- CdMg2ZnS4 (C2, monoclinic): PBEsol electron band mass 0.21 m_e
- Rh3Sn4 (C2/m, monoclinic): SevenNet-l3i5 (machine-learned potential) modulus of rigidity (Hill average) 23.88 GPa, Young's modulus (Voigt–Reuss–Hill average) 66.23 GPa, Voigt-Reuss-Hill Poisson ratio ν_VRH 0.387, polycrystalline longitudinal sound velocity 3.769 km s⁻¹, isotropic aggregate VS 1.619 km s⁻¹, Debye temperature from elastic constants 199.3 K